compound	symmetry	case	method	energy relative to the Im-3m order [meV/atom]
CsRb$_3$Au$_4$	P4/mmm	P4/mmm configuration, 50% heteroatomic pairs	DFT (r2SCAN)	-1.884